Computed values

| crystal | space group | method | density of electronic states g(E) within roughly 0.2 eV on either side of the Fermi level [states/eV per atom] | spin polarization near EF [%] | maximum site-projected spin moment [μ_B] |
|---|---|---|---|---|---|
| trigonal F6NiRh | No. 149 | LDA+U | 0.883 | -81.89 | 1.822 |